Calculated properties

Crystal; Case; Method; Remark; ¹⁷O Fermi contact term [MHz]; Smallest-magnitude principal component of the oxygen-17 hyperfine interaction [MHz]; ¹⁷O hyperfine coupling A_yy (intermediate-magnitude principal value) [MHz]; Principal ¹⁷O HFCC (largest in magnitude) [MHz]
amorphous InGaZnO4 with a low mass density of 5.24 g cm⁻³; "O atom (neighbours Zn at 1.90 Å (which has 4 O), In at 2.06 Å (5 O), In at 2.11 Å (4 O); 2.69 Å from the defect) at an O vacancy holding one H (charge 0; as H on metal; the missing O was bonded to 1 In, 1 Ga and 1 Zn; nearest metals Ga at 1.7 Å, Zn at 1.9 Å, Zn at 2.9 Å, In at 3.1 Å and In at 3.6 Å)"; DFT-r2SCAN; "not checked against measurements; a learned potential made the glass; it may ionize in a larger cell"; -94.0; -85.0; -86.0; -112